Calculated properties

Compound & Symmetry & Case & Method & Remark & Result \\
\hline
AgNiAuO₄ & Imma & - & r²SCAN+U & - & rms atomic displacement of silver per Cartesian direction at 298 K 0.116 Å; rms atomic displacement of nickel per Cartesian direction at 298 K 0.083 Å; rms atomic displacement of gold per Cartesian direction at 298 K 0.077 Å; rms atomic displacement of oxygen per Cartesian direction at 298 K 0.097 Å \\
BaZnF4 & Cmc21 & - & r2SCAN & - & frequency of the strongest Raman-active phonon 254 cm⁻¹; percentage contribution of the strongest mode to the total integrated Raman intensity 16; Raman efficiency (strongest line) 6.5 ×10⁻⁹ per cm per sr; total Raman efficiency S_tot 41 ×10⁻⁹ per cm per sr; Tr(ε∞)/3 2.41 \\
GeV₂O₄F₂ & Pnma & - & r²SCAN+U & - & rate of change of the top mode's frequency with pressure 5.7 cm-1/GPa; mode gamma of the highest-energy phonon 0.80; minimum Grüneisen coefficient of vibrational modes with wavenumbers of at least 50 cm-1 -0.62; K0 116 GPa \\
NiInTeO₆ & P4₂nm & at 300 K & r²SCAN+U & - & upper cut-off frequency enclosing 50% of the integrated spectral thermal conductivity κ(ω) 84 cm⁻¹; upper cut-off frequency enclosing 90% of the integrated spectral thermal conductivity κ(ω) 193 cm⁻¹ \\
Cu₂BeSnTe₄ & I4̄ & valence-band holes & r²SCAN with spin–orbit coupling & The undoped crystal's own electrons and holes change the coefficient by 10 μV/K or more up to 10¹⁸ per cm³ at 300 K, up to 10¹⁹ at 600 K and up to 10²⁰ at 900 K, and the second set's often at heavier doping and lower temperature too. Those values, of which some even have their sign reversed, hang on the gap, and on giving electrons and holes the same relaxation time. r2SCAN usually makes a gap too narrow. HSE06 gives these bands a gap of 0.57 eV & maximum S²σ/τ at room temperature 5.2 ×10¹⁰ W/(m K² s); maximum S²σ/τ at 600 K 19 ×10¹⁰ W/(m K² s); maximum S²σ/τ at 900 K 39 ×10¹⁰ W/(m K² s) \\
ZnAu2(CN)8·8H2O & P-1 & electrons & r²SCAN with spin–orbit coupling & - & maximum S²σ/τ at room temperature 6.7 ×10¹⁰ W/(m K² s); maximum S²σ/τ at 600 K 9.0 ×10¹⁰ W/(m K² s); maximum S²σ/τ at 900 K 9.2 ×10¹⁰ W/(m K² s) \\
Zn(NH₃)₂Se₄ & P2₁ & - & r²SCAN with spin–orbit coupling & The undoped crystal's own electrons and holes change the coefficient by 10 μV/K or more up to 10¹⁸ per cm³ at 900 K, and the second set's often at heavier doping and lower temperature too. Those values hang on the gap, and on giving electrons and holes the same relaxation time. r2SCAN usually makes a gap too narrow. HSE06 gives these bands a gap of 1.80 eV & intrinsic Seebeck coefficient at 600 K -645 μV K⁻¹; intrinsic Seebeck coefficient at 900 K -518 μV K⁻¹ \\
LaPtO3 & Pbcm & - & r2SCAN & - & ΔEf -2.19 eV/atom \\
MnGaMoO₆ & P4₂nm & - & r²SCAN+U and HSE06 & - & static relative permittivity 27.1 \\
KNb₃O₈ (potassium triniobate) & Cmcm & - & r2SCAN & - & highest polar longitudinal optical phonon frequency 1000 cm⁻¹ \\
SrGaS₃ & P1̄ & at 300 K & r2SCAN & - & cubic anharmonicity of the forces at classical thermal amplitudes as a percentage of the harmonic term 19; percent 4-phonon contribution to τ⁻¹ of heat-carrying phonons 8; percentage of lattice thermal conductivity from wave-like tunnelling 9 \\
Ga₃VO₇ & R3m & - & r2SCAN & signs depend on the cell's orientation & piezoelectric polarisation per unit strain, e15 0.26 C/m2; piezoelectric polarisation per unit strain, e22 0.37 C/m2; piezoelectric polarisation per unit strain, e31 0.28 C/m2; piezoelectric polarisation per unit strain, e33 0.07 C/m2 \\
SrRuO3 & C2/m & - & r2SCAN & without LO-TO splitting & maximum zone-center phonon frequency (no LO-TO splitting) 733 cm⁻¹ \\
Zn2TiO4 & P4322 & Ti 2p3/2 core level & HSE06 & - & binding energy relative to the valence band maximum 455.49 eV \\
Ag₂CdSiTe₄ & I4̄2m & - & r²SCAN+rVV10 & - & average second-order on-site IFC of Ag atoms 57 N/m; average second-order on-site IFC of Cd atoms 66 N/m; average second-order on-site IFC of Si atoms 170 N/m; average second-order on-site IFC of Te atoms 117 N/m \\
Ca₂LuRuO₆ & P2₁/c & at 300 K & r2SCAN & - & lattice thermal conductivity along the a axis 3.9 W/mK; κph ∥ b 3.9 W/mK; lattice thermal conductivity κl in the c direction 3.9 W/mK \\